Within HSE06 hybrid DFT, orthorhombic Zr₂Zn₃Ge (Pmm2) is found to have an electronic density of states near the Fermi level (within about 0.2 eV) of 0.378 states/eV per atom.

trigonal Hf₂ZrS₄Te₂ (P3m1) was studied in DFT-LDA, where its electronic density of states near the Fermi level (within about 0.2 eV) equals 0.272 states/eV per atom.

Within rev-vdW-DF2, ScNiSi (P-62m) is found to have an electronic density of states near the Fermi level (within about 0.2 eV) of 0.376 states/eV per atom.

rhombohedral Co₃PdSi₄ (R3) was studied in MS2, where its electronic density of states near the Fermi level (within about 0.2 eV) equals 0.433 states/eV per atom.

Within HSE12s, D03-ordered Fe₃Al (biaxially strained by -1% in the (001) plane) (remark: doubtful: the cells may be in different spin or electronic states, so their differences needn't come from the stated change) is found to have an electronic density of states near the Fermi level (within about 0.2 eV) of 0.192 states/eV per atom, a spin polarization ratio near the Fermi energy of 11.83 %, a maximum local spin moment of 3.383 Bohr magnetons, a total energy per atom referenced to zero strain of 0.650 meV per atom and a mean biaxial stress (tension positive) of -0.921 GPa. When unstrained Fe3Al (D03, Fm-3m) is measured, the ordered moment is 1.46 μB (for Fe, 298 K, A site, neutron diffraction).

monoclinic BaN₂ (C2/c) was studied in AM05, where its electronic density of states near the Fermi level (within about 0.2 eV) equals 0.471 states/eV per atom.

hexagonal TiGe₂ (P6₂22) was studied in rSCAN, where its electronic density of states near the Fermi level (within about 0.2 eV) equals 0.432 states/eV per atom.

Within AM05, rhombohedral Mg₂Co₃Ga (R3̄m) (biaxially strained by -2% in the (0001) plane) is found to have an electronic density of states near the Fermi level (within about 0.2 eV) of 0.885 states/eV per atom, a spin polarization ratio near the Fermi energy of -50.68 % and a maximum local spin moment of 1.301 Bohr magnetons.

Within HISS, tetragonal TiPt₂Ni (I4/mmm) is found to have an electronic density of states near the Fermi level (within about 0.2 eV) of 0.314 states/eV per atom and an average Fermi velocity of 5.806 10⁵ m/s.

Within MS-B86bl, rhombohedral Hf₂In₂N (R3̄m) (under an applied pressure of 4 GPa) is found to have an electronic density of states near the Fermi level (within about 0.2 eV) of 0.362 states/eV per atom.

Within r²SCAN+rVV10, trigonal ZrMoSeTe₃ (P3m1) is found to have an electronic density of states near the Fermi level (within about 0.2 eV) of 0.241 states/eV per atom.

monoclinic GaBiS₂ (P2/c) was studied in GGA-PBEsol, where its electronic density of states near the Fermi level (within about 0.2 eV) equals 0.123 states/eV per atom, its arithmetic mean of the Voigt and Reuss shear moduli equals 21.16 GPa, its Hill Young's modulus EH equals 57.91 GPa, its VRH Poisson's ratio equals 0.369, its polycrystalline P-wave velocity equals 3.981 km s⁻¹ and its transverse elastic wave velocity in the polycrystal equals 1.816 km s⁻¹.